Calculated properties

| compound | space group | method | formation energy from the elements [eV atom⁻¹] |
|---|---|---|---|
| TiZrSSe3 | Cm | r²SCAN+D3(BJ) | -1.5 |